* CuAlTe2, sheet, +6% uniaxial strain in its plane, at right angles to a shortest lattice vector, other dimensions held: GGA-PBEsol electron affinity 4.0 eV
* Hf3ZrSe4Te4, 2D sheet, +3% in-plane biaxial strain: HSE (remark: doubtful) electron affinity 4.6 eV
* Cr4S3OBr4, 2D sheet, +2% in-plane biaxial strain: HSE03 (remark: doubtful: the step to a band edge, which was taken from another method's bands, may not hold here) electron affinity 5.3 eV
* CdNi2Cl6, 2D sheet, lattice fixed to that of MnNi2Cl6: HSE electron affinity 3.9 eV
* Hf6S10TeSe, sheet, +3% biaxial strain in its plane: GGA-PBE electron affinity 4.9 eV
* BiSbSTe2, 2D sheet, -1% in-plane biaxial strain: HSE electron affinity 4.2 eV
* SnP2S6, sheet: HSE electron affinity 4.7 eV
* SnPbSSe, sheet: GGA-PBE (remark: doubtful: the k-points may have missed a band edge, or a crossing of bands) electron affinity 2.9 eV
* SnS2, sheet, +1.5% biaxial strain in its plane: HSE06@PBE electron affinity 5.1 eV
* ordered Mg0.5Cd0.5Cl2, 2D sheet, -1% in-plane uniaxial strain perpendicular to the shortest lattice vector: GGA-PBEsol electron affinity 3.6 eV
* ordered Sn0.5Ge0.5S, 2D sheet, lattice fixed to that of SnGeSe2: HSE06@PBE electron affinity 3.5 eV
* GaSb3Te6, 2D sheet: HSE (remark: doubtful: the step to a band edge, which was taken from another method's bands, may not hold here) electron affinity 4.9 eV
* CuI, sheet, +3% uniaxial strain in its plane, at right angles to a shortest lattice vector, other dimensions held: GGA-PBE electron affinity 2.7 eV
* ordered Ge0.5Sn0.5Se2, 2D sheet, +1.6% in-plane biaxial strain: HSE electron affinity 5.3 eV
* ScAsSe2Te, 2D sheet, lattice fixed to that of ScSbSe2Te: HSE06+D3(BJ) (remark: doubtful) electron affinity 4.5 eV
* SnSSe, 2D sheet, -0.75% in-plane uniaxial strain perpendicular to the shortest lattice vector: PBEsol+D3(BJ) (remark: doubtful) electron affinity 5.5 eV
* ordered W0.5Mo0.5Se2, 2D sheet: GGA-PBEsol electron affinity 5.0 eV
* ZnCdP2S6, 2D sheet: HSE electron affinity 3.7 eV
* ordered W0.5Mo0.5O3, 2D sheet, uniaxially strained by +1.2% along a shortest lattice vector: GGA-PBEsol (remark: doubtful) electron affinity 7.0 eV
* CaPb3I8, 2D sheet: PBE+D3(BJ) electron affinity 3.7 eV
* ZrNCl, 2D sheet: r²SCAN electron affinity 4.7 eV
* MoSTe, 2D sheet: r²SCAN (remark: doubtful) electron affinity 5.3 eV
* AsI3, sheet: HSE electron affinity 4.0 eV
* Bi3SbTe6, 2D sheet, +1.5% in-plane biaxial strain: r²SCAN electron affinity 4.5 eV
* CrCl3, sheet: LDA electron affinity 5.0 eV
* Bi2Te3, sheet: PBE+D3 electron affinity 4.4 eV
* V2O5, sheet, +1.2% uniaxial strain along a shortest lattice vector: GGA-PBE electron affinity 6.7 eV
* Pb3Ge5S3Se5, sheet: GGA-PBEsol (remark: doubtful) electron affinity 4.3 eV
* ordered InSe0.5S0.5, 2D sheet, -1% in-plane biaxial strain: GGA-PBE (remark: doubtful) electron affinity 4.6 eV
* H4MgCdO4, 2D sheet, +4% in-plane biaxial strain: GGA-PBEsol electron affinity 1.7 eV
* Sb2Se3, 2D sheet: GGA-PBEsol electron affinity 4.5 eV
* WSSe, 2D sheet: GGA-PBE (remark: doubtful) electron affinity 4.1 eV